Q: What does r²SCAN+rVV10 give for a t-HfO<sub>2</sub> (101) slab in vacuum (P42/nmc, 5 cation layers) (indexing cell 3.6 Å × 3.6 Å × 5.2 Å, H<sub>2</sub>O uptake of 1 per 45 Å² per side) (remark: not checked against measurements)?
A: The mean effective coordination number CN_eff for cation plane 1 from the top surface and its counterpart from the bottom surface is 5.9, the mean effective coordination number CN_eff for cation plane 2 from the top surface and its counterpart from the bottom surface is 6.8 and the mean effective coordination number CN_eff for cation plane 3 from the top surface and its counterpart from the bottom surface is 6.8.

Q: What does r²SCAN+rVV10 give for a t-ZrO<sub>2</sub> (100) slab in vacuum (P42/nmc, 3 cation layers) (indices defined for lattice constants 3.6, 3.6, 5.2 Å, nothing adsorbed) (remark: not checked against measurements; the film left that phase as it relaxed, and what it became depends on the search)?
A: The effective coordination number in cation layer 1, counted from the surface with the higher vacuum level is 4.5, the effective coordination number in cation layer 2, counted from the surface with the higher vacuum level is 5.1 and the effective coordination number in cation layer 3, counted from the surface with the higher vacuum level is 4.4.

Task: estimate the r²SCAN+rVV10 result for a Pca2_1 Hf<sub>0.5</sub>Zr<sub>0.5</sub>O<sub>2</sub> (111) slab in vacuum (2 cation layers) (polar axis: c, ordering: alternate Hf/Zr planes, surface substitution: O → 2 F, count on each face: 4 per 45 Å² cell) (remark: not checked against measurements; it may have no barrier to the lower form; only metastable).
Answer: effective coordination number CN_eff for cation plane 1, starting from the surface with positive polarization charge 6.7 and effective coordination number CN_eff for cation plane 2, starting from the surface with positive polarization charge 6.5